Calculated properties

crystal & symmetry & case & method & result \\
\hline
Zr$_2$NiP$_2$ & No. 194 & (10-10) slab, film 9.7 angstroms in thickness & DFT-PBEsol & DOS within ~0.2 eV of E$_F$ 0.407 states/eV per atom \\
Ti$_2$Al$_3$ & - & film, in (100) orientation,, slab thickness ca. 8 Å, Miller indices {110} in the underlying cubic lattice, Mg substitution at the outermost Al positions & DFT-PBEsol & DOS within ~0.2 eV of E$_F$ 0.984 states/eV per atom \\
americium monophosphide & No. 225 & (001) slab, film 8.4 angstroms in thickness & DFT-r2SCAN & DOS within ~0.2 eV of E$_F$ 1.365 states/eV per atom; spin polarisation near the Fermi level 99.54 %; maximum local spin moment 6.274 μB \\
MgCo$_4$Ge$_6$ & No. 121 & (001) slab, film 4.3 angstroms in thickness & DFT-HSE06 & DOS within ~0.2 eV of E$_F$ 0.488 states/eV per atom \\
rutile WO2 & P42/mnm & (101) surface, 4.7 Å film & DFT-r2SCAN & DOS within ~0.2 eV of E$_F$ 0.191 states/eV per atom \\
V3Rh2 & I4/mmm & (101) surface, 8.6 Å film & HISS & DOS within ~0.2 eV of E$_F$ 0.466 states/eV per atom \\
Ni$_8$Cu$_3$ & No. 12 & (100) slab, film 11.3 angstroms in thickness & DFT-r2SCAN & DOS within ~0.2 eV of E$_F$ 1.065 states/eV per atom; spin polarisation near the Fermi level -71.52 %; maximum local spin moment 0.880 μB \\
Ti3AgTe6 & R-3 & (10-10) surface, 7.6 Å film & DFT-r2SCAN & DOS within ~0.2 eV of E$_F$ 0.663 states/eV per atom \\